We ran HSE06 on r2SCAN geometries on heavily doped GaAs (F-43m) with 3.12% substitution of Ga by Ca ([Ca] = 6.9×10²⁰ cm⁻³) (neutral dopants on a regular lattice, r2SCAN cell of the dopant-free crystal, SOC off) (remark: this method missed its lab check) and found that its energy upshift ΔE of the fundamental absorption edge is 0.356 eV, its hole optical effective mass is 0.522 mₑ and its ħω_p is 1.35 eV.
We ran r2SCAN meta-GGA on Au<sub>i</sub> diffusion in CHf [Fm-3m, no. 225] and found that its gold Bader net charge in the minimum-energy state is -1.04 e, its local magnetic moment on Au in the most stable configuration is 0 μ_B, its ground-state relaxation volume is 28.7 Å³, its d<sub>min</sub>(Au-Hf) in the lowest-energy configuration is 2.56 Å and its d<sub>min</sub>(Au-C) in the lowest-energy configuration is 2.60 Å.
We ran r2SCAN+rVV10 on a surface Cu atom (bonded to O, and to Cl of the adsorbate; 0.6 Å below the adsorbate-free surface's top heavy atom) beside reacted Si2Cl6 (split into Cl4Si2 (on Cu and O) and 2 × Cl (on Cu)) on bare Cu<sub>2</sub>O(111) surface (adsorbate coverage of 0.81 per nm²) (remark: another termination may be more stable; the surface is metastable, as it has a lower form; other products may be lower) and found that its bond length d(Cu-O) is 1.90 Å and its r(Cu_surf–Cl_ads) is 2.23 Å.
We ran ωB97M-V//ωB97X-D3(BJ) on the bimolecular oxidative-addition reaction between RhH(CO)<sub>3</sub>(g) and PH<sub>3</sub>(g) producing RhH<sub>2</sub>(PH<sub>2</sub>)(CO)<sub>3</sub>(g) (remark: this method missed its lab check on transition metals' reaction enthalpies) and found that its enthalpy of reaction at 298 K is -18.9 kJ mol⁻¹, its reaction Gibbs free energy (T = 100 °C, p = 1 bar) is 36.4 kJ mol⁻¹, its reaction Gibbs free energy (T = 200 °C, p = 1 bar) is 51.5 kJ mol⁻¹, its reaction Gibbs free energy (T = 300 °C, p = 1 bar) is 66.4 kJ mol⁻¹ and its reaction Gibbs free energy (T = 400 °C, p = 1 bar) is 81.2 kJ mol⁻¹.
We ran r2SCAN ΔSCF on an O atom (neighbours Zn at 1.85 Å (which has 4 O), Zn at 1.94 Å (5 O), In at 2.16 Å (4 O); 3.3 Å from the defect) at an O vacancy holding one H (charge -1; as H on metal; the missing O was bonded to 3 In; nearest metals In at 2.1 Å, In at 2.6 Å, In at 2.6 Å, Ga at 2.6 Å and Ga at 3.1 Å) in amorphous In-Ga-Zn oxide (In:Ga:Zn = 2:1:3) (remark: not checked against measurements; a learned potential made the glass; the structure isn't a minimum in HSE06; it may ionize in a larger cell; metals trap two of the electrons, and in HSE06 such forms are almost never as stable as charge +1; without the cell's charged background, about 0.2 eV higher per unit of positive charge) and found that its E<sub>B</sub>(O 1s) − ⟨E<sub>B</sub>(O 1s, defect-free film)⟩ is -0.86 eV.
We ran HSE06-D3(BJ)//r2SCAN+rVV10 on the reaction Hf(CF3COO)4* → Hf vacancy + Hf(CF3COO)4(g) at a top Hf atom (originally bonded to 6 F; already out on the surface, 6.3 Å from its lattice site) on F-terminated m-HfO<sub>2</sub>(-111) (18.3 F nm⁻²) (rebuilt surface geometry, in-plane cell area 1.31 nm²) (remark: not checked against measurements; crowded by its periodic images; includes a rearrangement of the surface; the surface has many rebuilt forms, and lower ones may exist; the surface is metastable, as it has a lower form) and found that its energy to desorb the etch product is 4.61 eV.
When a complex of Si-site P and Si-site B in N<sub>2</sub>OSi<sub>2</sub> [Cmc2<sub>1</sub>, no. 36] (charge +1, spin 1/2, about C1 symmetry, nucleus: P with 1 O at 1.56 Å and 3 N at 1.63 to 1.66 Å, part of the defect, 4.17 Å from the atom with the most spin) is calculated with HSE06 hybrid DFT (remark: not fully relaxed; the isotropic part lacks core polarization), the ³¹P principal hyperfine coupling constant (smallest in magnitude) is 3.30 MHz, the ³¹P A-tensor principal component of second-largest magnitude is 3.49 MHz and the ³¹P HFC A<sub>zz</sub> (principal value of largest magnitude) is 5.87 MHz.
When an N atom (in C2H8NSi; bonded to 2 C and Si) of reacted SiH3(NMe2) (split into C2H8NSi (on O) and H (on Si)) on dried a-SiO<sub>2</sub> with strained, exposed Si atoms and 1.4 free OH groups per nm² (adsorbate coverage of 0.69 per nm²) is calculated with r2SCAN on r2SCAN+rVV10 geometries (remark: one small patch, and a learned potential made the glass; the surface is metastable, as it has a lower form; other products may be lower), the initial-state Bader charge of N (no core hole) is -1.57 e, the final-state Bader charge of N, including the core-hole charge is -1.34 e and the change in adsorbate Bader electron population from the ground state to the core-hole state (overestimates electron transfer) is 0.11.
We ran r2SCAN+rVV10 on the reaction Si-N + H2S → Si-SH + H-N of one molecule with one Si-N bond in a-SiOCN containing 11 at.% H (Si<sub>40</sub>O<sub>40</sub>N<sub>18</sub>C<sub>10</sub>H<sub>14</sub> cell) (at one 1.75 Å bond picked for a low product, with the attacked Si bonded to 2 O and 2 N, and the leaving N to 3 Si at angles of 125° and 126° to the bond, with the molecule beside it, before it reacts) (remark: the glass is a bond-switching model) and found that its Bader atomic charge Q of the attacked silicon centre is 3.18 e, its partial charge (Bader) on the leaving N is -2.29 e, its Bader charge of the sulfur from the molecule is -0.02 e and its Bader effective charge of the H atom that undergoes transfer is 0.03 e.
We ran HSE06 hybrid DFT on O-deficient site (V_O) with added H close to the a-La<sub>2</sub>O<sub>3</sub>/a-SiO<sub>2</sub> interface (0.5 angstroms inside the La<sub>2</sub>O<sub>3</sub> (amorphous) from interface 1) (remark: one site in one model; not checked against measurements) and found that its energy required to remove the H atom to a free neutral atom at fixed defect charge +1 is 3.82 eV and its binding energy of H relative to a free H atom (positive if bound), Fermi level at midgap of amorphous La<sub>2</sub>O<sub>3</sub> is 3.60 eV.
We ran RPBE//rev-vdW-DF2 on MoO<sub>2</sub>Cl<sub>2</sub>(ads) → MoO<sub>2</sub>Cl(ads) + Cl(ads) on Si-terminated tetragonal MoSi<sub>2</sub>(112), N(CH<sub>3</sub>)<sub>2</sub>-precovered at 4.0 nm⁻² (1.24 nm² surface supercell) (remark: the saddle has no imaginary mode on a rigid slab; the surface itself rearranges) and found that its TS energy shift, covered minus clean surface, gas-referenced is 1.28 eV.
We ran DFT (PBEsol) on an atomic N adsorbate on the (111)-oriented surface of Co [Fm-3m, no. 225] (unreconstructed, B step (close-packed, triangular microfacet), vicinal (332), terrace width 11.3 Å, 1 N per 7.3 Å of step, N at the step bonded to 1 terrace, 1 step-edge and 2 step-foot Co) (remark: not checked against measurements) and found that its E − E(most stable terrace site) is -0.11 eV.
We ran HSE06 on r2SCAN geometries on a Zn atom (with a share of the trapped electrons; neighbours O at 1.94, 1.96 and 2.13 Å; nearest metal Zn at 2.53 Å; 1.61 Å from the defect) at an O vacancy (charge 0; the missing O was bonded to 1 In and 2 Zn; nearest metals Zn at 1.6 Å, Zn at 1.7 Å, In at 1.8 Å, Zn at 2.8 Å and In at 3.0 Å) in amorphous phase of In-Ga-Zn-O with 1:1:4 cation stoichiometry (remark: such values missed their lab check; a learned potential made the glass) and found that its ⁶⁷Zn NMR quadrupolar coupling parameter C_Q is 14.9 MHz and its η (EFG) is 0.44.
When a random distribution of Mo on the Al sublattice of Al<sub>2</sub>Cu [I4/mcm, no. 140] (concentration 18% on the aluminum sublattice, 11.9 per 100 sites overall) is calculated with DFT (PBEsol) (remark: a cell changed shape, which a film might not allow), the ρ is 5.54 g/cc and the ΔV/V<sub>0</sub> vs. the defect-free crystal with equal site count (uncertainty ≥ 0.5 percentage points) is -2.0 %.
We ran r2SCAN meta-GGA on interstitial Be at the core of the 30° Shockley partial dislocation with Sb core atoms in GaSb [F-43m, no. 216] (Burgers vector 1/6⟨112⟩, line along ⟨110⟩, glide plane (111), core structure: glide set, with its core atoms paired along the line, one defect per 17.3 Å of line) (remark: this method missed its lab check in Si) and found that its binding energy to the dislocation in charge state 0 (positive = attractive) is 0.84 eV.
We ran r2SCAN+rVV10 on an isolated W adatom on Pt(100) (remark: a lower site may have been missed; the adatom is metastable, as it's lower once it enters or rearranges the surface) and found that its exchange-reaction energy with a surface atom is -0.921 eV.